DFT results

We ran r2SCAN+rVV10 on P-4m2 Ga2AsP(100) [zincblende (110)] on Pnma Sb2S3(101), fit 3 and found that its work of separation is 0.334 J/m², its shortest distance across is 2.51 Å and its interface dipole is 0.583 eV.
We ran r2SCAN+rVV10 on Pb(110) on top of Ti₃Al(0001) and found that its work of separation is 2.16 J/m², its shortest distance across is 2.76 Å and its contact potential is -0.456 eV.
When F-43m CdSe(110) on I4/mmm CsAuCl3(100), fit 2 is calculated with r2SCAN+rVV10, the work of separation is 0.230 J/m², the shortest distance across is 2.68 Å and the interface dipole is 0.183 eV.
When SiS₂(010) on top of PbSe(100) is calculated with r2SCAN+rVV10, the work of separation is 0.228 J/m², the shortest distance across is 3.45 Å and the interface dipole is -0.106 eV.
We ran r2SCAN+rVV10 on Im-3m Na(110) on I4/mcm Hf2Ge(112) and found that its work of separation is 1.15 J/m², its shortest distance across is 2.89 Å and its contact potential is -0.777 eV.
When Ir(111)/HfO₂(110) (polar orthorhombic hafnia type) is calculated with r2SCAN+rVV10 (remark: this method failed a lab check: a work of adhesion's change between two substrates), the work of separation is 1.90 J/m², the work of adhesion (at most twice the metal's surface energy) is 1.90 J/m² and the contact angle is 110 degrees.
When AlInAs₂(100) [zincblende (110)] on top of K₃Bi(10-10), lattice match 2 is calculated with r2SCAN+rVV10, the work of separation is 0.572 J/m², the shortest distance across is 2.86 Å and the interface dipole is 2.08 eV.
We ran r2SCAN+rVV10 on P4/nmm TmOI(001) on C2/c Ta2O5(110) and found that its work of separation is 0.301 J/m², its shortest distance across is 3.08 Å and its interface dipole is -0.901 eV.
We ran r2SCAN+rVV10 on Mg(0001) on top of La₂BiO₂(103) and found that its work of separation is 0.923 J/m², its shortest distance across is 2.02 Å and its contact potential is 0.391 eV.
We ran r2SCAN+rVV10 on rock-salt NbN(100) on top of LaOCl(001) (remark: this method failed a lab check: work of separation) and found that its work of separation is 0.394 J/m².
We ran r2SCAN+rVV10 on Sr₃BiN(100) on top of Bi₂TeO₆(010) and found that its work of separation is 1.68 J/m², its shortest distance across is 2.10 Å and its interface dipole is -3.13 eV.
We ran r2SCAN+rVV10 on P-6m2 GaSe(0001) on P213 FeSi(100) and found that its work of separation is 0.743 J/m², its shortest distance across is 2.33 Å and its interface dipole is -0.320 eV.